CdHgZn4Se2Te4 [P2, #3]
functional: HISS
remark: doubtful: the cell and its end members may not have kept one structure
ΔE_mix vs. P2 CdZn2SeTe2 and P2 HgZn2SeTe2: -0.005 meV/atom